r2SCAN predicts that the a-type threading dislocation in AlN (aluminum nitride) (P63mc, no. 186) (Burgers vector 1/3⟨11-20⟩, line along [0001], glide plane (1-100), core structure: 4 ring, dipole array with cores 18 Å apart) (remark: not checked against measurements) has a lowest change in an atom's Voronoi volume from the bulk (at the core) of -9.5 % and a highest change in an atom's Voronoi volume from the bulk (at the core) of 16.2 %.
transition-state theory on ωB97M-V//r2SCAN+rVV10 predicts that tricarbonyl(trimethylenemethane)ruthenium adsorbed on a full inhibitor layer of CF3COOH (bound by CF3COOH + OH* → C2O2F3* + H2O; 3.4 per nm²) on amorphous SiO2 with 4.1 OH/nm² (1.45 nm² cell) (remark: not checked against measurements; one patch of a glass that a learned potential made; the slab has a lower form; with estimated vibrations) has a Arrhenius activation energy of molecular desorption (250 °C) of 0.51 eV, a log10 of the rate constant of molecular desorption in s⁻¹ (150 °C) of 11.5 and a log10 of the rate constant of molecular desorption in s⁻¹ (250 °C) of 12.7.
PBE0-D3(BJ)/SMD//B3LYP-D4 with 12 explicit outer waters gives the reaction [GaF2(H2O)4]⁺(aq) ⇌ [GaF2(OH)(H2O)3](aq) + H⁺(aq) (remark: the same calculation in ωB97M-V/SMD missed its lab check; the method's mean absolute error on like measurements is 2.2 log units) a pKa at 25 °C of 4.9.
r2SCAN predicts that an O dangling bond (backed by one Si) near the interface of SiO2 on Si(001) (3.8 Å into the amorphous SiO2 from interface 1, total charge 0, reaction: O-H + H′2 → O-H′ + HH′) (remark: one path at one site in one model; the reactants have a lower arrangement; the same calculation in HSE06 missed its lab check) has a forward barrier of 2.73 eV and a reaction energy (final less initial state) of -0.07 eV.
HSE06 on r2SCAN geometries predicts that an O atom (bonded to 3 Ga; 2.65 Å from the defect) at an O vacancy holding two H (charge +2; as one H on metal and a hydroxyl; the missing O was bonded to 3 Ga; nearest metals Ga at 1.8 Å, Ga at 1.8 Å, Ga at 2.6 Å, Ga at 3.1 Å and Ga at 3.5 Å) in a-Ga2O3 (remark: such values missed their lab check; a learned potential made the glass) has a quadrupole coupling C_Q of ¹⁷O of 5.95 MHz.
HSE06 gives interstitial C near the interface of SiO2 on the polar faces of 4H-SiC (0.9 Å into the amorphous SiO2 from interface 2, the C face, (000-1), of 4H-SiC against SiO2, bonded to 2 O + 1 Si at charge +1, bonded to 2 O + 2 Si at charge -2) (remark: one site in one model; the defect moves or rebonds away from this site; this method missed its lab check) an isotropic C-13 hyperfine coupling of the atom with the most spin (charge state +1) of 70.4 MHz.
RPBE on r2SCAN geometries gives an Ru atom inserted into amorphous Ta50C25N25 (relaxed from the largest voids, mean over sites) (remark: the same calculation in r2SCAN missed its lab check; a learned potential made the glass; the glass settled further at some sites; single hops understate the barrier to diffusion) a barrier of the easiest single hop of 1.85 eV and a solution energy at the easiest hop's saddle (against bulk Ru) of 2.29 eV.
HISS gives Zn at the Si position in sinoite (disilicon dinitride oxide) (net spin 2 μB at charge 0 and 1 μB at charge -1, in a metastable form at charge -1) (remark: such values missed their lab check) a relaxation energy (charge 0, from the geometry of charge -1) of 1.02 eV, a Huang Rhys factor (charge 0, from the geometry of charge -1) of 16, an effective phonon energy (charge 0, along the 0/-1 configuration coordinate) of 55 meV, a relaxation energy (charge -1, from the geometry of charge 0) of 1.11 eV, a Huang Rhys factor (charge -1, from the geometry of charge 0) of 16 and an effective phonon energy (charge -1, along the 0/-1 configuration coordinate) of 61 meV.
DD-PBE0 on r2SCAN geometries gives an Sr atom inserted into amorphous SiO2 (charge +2, mean over cells) (remark: not checked against measurements; a learned potential made the glass) a barrier to migrate 10 Å from its lowest site of 1.09 eV.
ωB97M-V/C-PCM//B3LYP-D4 gives aqueous-phase Si–O bond scission by H3PO4 + H3O⁺ in the SiO2 model cluster Si(OH)F2-OSiH3 (3 further explicit waters, etchant at 1 mol/L, its parts already together, associative path) (remark: this method missed its lab check) a Gibbs energy of the reactant complex relative to the separated reactants (25 °C) of 34.7 kJ/mol, a Gibbs energy of the first transition state relative to the separated reactants (Si-O forms, 25 °C) of 40.5 kJ/mol, a Gibbs energy of the first intermediate relative to the separated reactants (adduct, 25 °C) of 30.9 kJ/mol, a Gibbs energy of the second transition state relative to the separated reactants (H transfer, 25 °C) of 69.4 kJ/mol, a Gibbs energy of the second intermediate relative to the separated reactants (adduct, 25 °C) of 56.6 kJ/mol and a Gibbs energy of the third transition state relative to the separated reactants (Si-O breaks, 25 °C) of 59.4 kJ/mol.
ωB97M-V/SMD//B3LYP-D4 predicts that the fourth intermediate in the aqueous cleavage of the Si-N bond of SiF3-N(SiH3)2 (a cluster model of silicon nitride) by water (helped by H2PO4⁻) (3 further explicit waters, etchant at 1 mol/L, associative path; at this point: adduct) has a Si-N Wiberg bond order (bond to the leaving group) of 0.42, an intrinsic atomic orbital charge on the central Si of 1.99 e, an intrinsic atomic orbital charge on the leaving N of -1.11 e and a Si-O Wiberg bond order (new bond) of 0.75.
RPBE//r2SCAN+rVV10 gives the ligand transfer O* + NbF5 → O-NbF4* + F*, which hands F to a top Ti atom (originally bonded to 5 O) on clean anatase TiO2 (101) slab (1.55 nm² cell) (remark: not checked against measurements; a higher saddle may lie on the way) an activation barrier (from the adsorbed state) of 0.39 eV, a transition-state energy (relative to the separated reactants) of -0.21 eV and a reverse barrier of 0.14 eV.
rev-vdW-DF2 on r2SCAN+rVV10 geometries gives the reaction Si-O + H2O → Si-OH + H-O of one molecule with one Si-O bond in ZrSiO4 (amorphous) (at one 1.62 Å bond picked for a low product, with the attacked Si bonded to 4 O, and the leaving O to 1 Si and 2 Zr at angles of 90° and 171° to the bond) (remark: barely checked against measurements; a learned potential made the glass; other bonds change too; probably about 0.2 eV too low, to judge by coupled cluster on molecules; the search is unsure in glasses with a metal; the attacked bond doesn't fully break; a higher saddle may lie on the way) a transition-state energy (relative to the free gas and the empty glass) of 0.36 eV.
LC-ωPBE-D3(BJ)/SMD//B3LYP-D4 gives the aqueous cleavage of the P-O bond of [PH(O)(OH)-OPH(O)2]⁻ by water (3 further explicit waters, in pure water, direct path with no adduct) (remark: this method missed its lab check) a Gibbs energy of the reactant complex relative to the separated reactants (25 °C) of -6.3 kJ/mol, a Gibbs energy of the transition state relative to the separated reactants (P-O forms, P-O breaks and H transfer, 25 °C) of 94.9 kJ/mol and a Gibbs energy of the product complex relative to the separated reactants (25 °C) of -31.2 kJ/mol.
PBE0-D3(BJ)/SMD//B3LYP-D4 gives the aqueous cleavage of the Si-O bond of Si(OH)-O at a corner of the cage Si4O6, whose other corners bear H (a cluster model of SiO2) by HF with H3O⁺ (3 further explicit waters, etchant at 1 mol/L, its parts already together, associative path) (remark: this method missed its lab check; the change with temperature is unreliable) a log10 of the Eyring rate per bond in s⁻¹ (80 °C, 1 mol/L of preassociated etchant) of 3.8.
r2SCAN gives Ag diffusion via vacancies in Ru (ruthenium metal) (P63/mmc, no. 194) (on Ru's site, paired with a vacancy of Ru) (remark: this method missed its lab check on differences between solutes) an activation energy of diffusion with equilibrium vacancies of 4.71 eV and an activation energy of diffusion at a fixed vacancy concentration of 1.89 eV.
LAK ΔSCF on r2SCAN geometries gives an O atom (bonded to 3 Zr at 2.08 to 2.22 Å; 4.0 Å into the amorphous ZrO2 from the electrode's outer plane) in a stack of TiN(001)/a-ZrO2/TiN(001) stack with 5.2 extra O atoms per nm² (remark: atoms' shifts narrowly missed their lab check; one small model of the interface; the shift's zero is unsure by a few tenths of an eV) a core-level O 1s binding-energy shift (relative to the mean line 3 to 5.5 Å from the metal in the amorphous ZrO2) of -0.29 eV.
CCSD(T)//ωB97X-D3(BJ) gives the gas-phase ion-pair formation e⁻ + SF → S⁺ + F⁻ + e⁻ (remark: not checked against measurements) a thermochemical threshold energy at 0 K of 10.45 eV.
harmonic transition-state theory on r2SCAN+rVV10//rev-vdW-DF2 gives the reaction Mo(cyclo[C(CHCH3)CHCHCHCH])(EtCp)* → Mo(EtCp)* + cyclo[C(CHCH3)CHCHCHCH]* on Mo(110) (remark: the same calculation in rev-vdW-DF2 missed its lab check on barriers) a log10 of the forward rate constant in s⁻¹ (200 °C) of 7.1, a log10 of the forward rate constant in s⁻¹ (300 °C) of 8.2, a log10 of the forward rate constant in s⁻¹ (400 °C) of 9.0 and a log10 of the backward rate constant in s⁻¹ (300 °C, per site at unit coverages) of 6.1.
optB88-vdW//rev-vdW-DF2 predicts that the reaction 29/4 Ni2Si(s) + NiCp(NO)(g) → 1/2 Ni31Si12(s) + 1/4 Si3N4(s) + 1/2 SiO2(s) + 15/4 C(s) + 5/4 CH4(g) (remark: this method missed its lab check, putting depositions too far uphill) has an electronic reaction energy of -7.83 eV, a reaction free energy with each gas at 1 bar (200 °C) of -7.61 eV, a reaction free energy with each gas at 1 bar (300 °C) of -7.56 eV and a reaction free energy with each gas at 1 bar (400 °C) of -7.50 eV.
r2SCAN+rVV10//rev-vdW-DF2 predicts that CH3N(CH3)CH2CHN(CH2)CH2* → CH2CHN(CH2)CH2* + N(CH3)2* on Si-terminated NiSi2(111) (remark: not checked against measurements) has a reaction energy (each species adsorbed separately) of -0.96 eV.
TASK gives a •O=Hf2 center near the interface of a-HfO2 with single-layer WS2 (1.2 Å into the amorphous HfO2 from interface 1) (remark: one site in one model; the same calculation in HSE06 missed its lab check) an effective correlation energy U (charge 0) of -0.21 eV.
optB88-vdW//r2SCAN+rVV10 gives an inhibitor layer of 1,3-dimethylimidazol-2-ylidene (bound by IMe + H* → C5H9N2*) on amorphous HfO2 with 6.7 OH/nm² (1.19 nm² cell) (remark: r2SCAN+rVV10 missed its lab check on layers' densities and losses; one more molecule would fit; one patch of a glass that a learned potential made) a saturation coverage (until sites run out or further molecules gain over 0.5 eV less than the first) of 0.8 molecules per nm².
r2SCAN-D4//ωB97X-D3(BJ) predicts that the gas-phase ion-pair formation e⁻ + AlMe(CF3) → Al(CF3)⁺ + CH3⁻ + e⁻ (remark: not checked against measurements) has a thermochemical threshold energy at 0 K of 10.53 eV.